DFT results

We ran PBEsol on Mg3Y3Au2Cu(10-10) (space group P-62m, #189) (slab thickness = 19.6 Å) and found that its specific surface energy is 1.34 J m-2.
When Sc2CuS2Te2O14 (space group P-1, #2) is calculated with r2SCAN, the average volume per atom is 13.2 Å³/atom.
When Al3AsSb2 (space group P63mc, #186) is calculated with LDA, the bulk modulus K is 61 GPa.
We ran rev-vdW-DF2 on InSeF (space group C2/m, #12) and found that its average volume per atom is 21.8 Å³/atom.
When ThNiAl (space group P-62m, #189) is calculated with r2SCAN, the formation enthalpy is -0.61 eV/atom.
We ran HSE06 on Ti6AuAs2(10-10) (space group P-62m, #189) (slab thickness = 12.1 Å) and found that its near-Fermi-level density of states (DOS, window half-width ≈ 0.2 eV) is 0.756 states/eV per atom.
We ran TASK on Li4IrO4 (space group I4/m, #87) (remark: not the ground state) and found that its net spin moment is 0.33 μB/atom.
We ran PBEsol on Sb5Se8 (space group F-43m, #216) and found that its formation enthalpy is -0.17 eV/atom.
When a neutral missing F atom in MnVP2O8F2 (space group P-1, #2) (28 atoms/cell) is calculated with N12, the calculated largest energy gap near the Fermi level is 0.505 eV and the calculated energy gap between occupied and unoccupied states is 0.000 eV.
We ran r2SCAN on La3CuSnSe7 (space group P63, #173) and found that its lattice parameter a is 10.77 Å and its unit-cell edge length c is 6.375 Å. As measured, it has a = 10.721, c = 6.277 Å (hexagonal).
We ran HSE06 on ScAgSnS3 (space group Cmcm) and found that its calculated direct band gap is 1.934 eV.
When a neutral missing Au atom (site 3 of 3) in PdAu5In2 (space group Pbam, #55) (32 atoms/cell) is calculated with r2SCAN, the average outward displacement of the defect's nearest neighbors is -0.065 Å and the maximum host-atom displacement Δr_max is 0.325 Å.
When Ba2SrAu6 (space group P6/mmm, #191) is calculated with r2SCAN, the lattice parameter a is 8.326 Å, the unit-cell edge length c is 4.119 Å, the density is 10.37 g/cm³, the nearest-neighbor distance averaged over all atoms is 2.990 Å and the shortest interatomic distance d_min is 2.757 Å.
When a neutral Al-on-B antisite (site 2 of 2) in AlB4N5 (space group Imm2) (50-atom cell) is calculated with DD-r2SCANH, the calculated largest energy gap near the Fermi level is 5.532 eV and the calculated energy gap between occupied and unoccupied states is 5.532 eV.
We ran PBEsol on Ga2Al2N3P (space group R3m, #160) and found that its Θ_D (elastic) is 549.5 K.
When a neutral Zr-on-Hf antisite defect (next to 4 S) in ordered Hf0.75Zr0.25S1.75Te0.25 (space group Pm, #6) (24 atoms/cell) is calculated with HSE06+D3(BJ) (remark: doubtful: the average over energy may be far from the value at the Fermi level itself, and can even change the other way), the near-Fermi-level density of states (DOS, window half-width ≈ 0.4 eV) is 0.070 states/eV per atom.
We ran PET-OMat-S (machine-learned potential) on Lu2S2Te(010) (space group Immm, #71) (slab thickness = 10.4 Å) and found that its specific surface energy is 0.34 J m-2.
When a neutral missing Al atom in Ni5AlAs (space group P4/mmm, #123) (28 atoms/cell) is calculated with r2SCAN, the near-Fermi-level density of states (DOS, window half-width ≈ 0.4 eV) is 0.857 states/eV per atom.
We ran MACE-MPA-0 (machine-learned potential) on the (110) surface plane of gadolinium chromate(V) (GdCrO4) (space group I41/amd, #141) (slab thickness = 7.6 Å) and found that its specific surface energy is 0.69 J m-2.
When a neutral missing Cd atom (site 2 of 4) in ordered Cd0.5Zn0.5O (space group Cm, #8) (relative to the pure elements, supercell of 32 atoms) is calculated with BEEF-vdW (remark: doubtful: it includes the strain energy of another functional's geometry), the energy of formation is 4.14 eV.
When Cd6SSe2Te3 (space group Cm, #8) is calculated with MACE-MPA-0 (machine-learned potential), the formation enthalpy is -0.54 eV/atom.
When Fe substituting for Ru in NbRu2Al (space group Fm-3m) (1 in 16) is calculated with N12, the energy of substitution is 0.47 eV.
We ran PBEsol on a neutral missing Sc atom (site 4 of 4) in Sc6CoAg2 (space group Amm2, #38) (27 atoms/cell) and found that its near-Fermi-level density of states (DOS, window half-width ≈ 0.4 eV) is 1.329 states/eV per atom.
When a neutral Sb-on-P antisite defect in ordered AlP0.25As0.25Sb0.5 (space group R3m, #160) (relative to the pure elements, supercell of 32 atoms) is calculated with r2SCAN+rVV10, the energy of formation is 0.79 eV.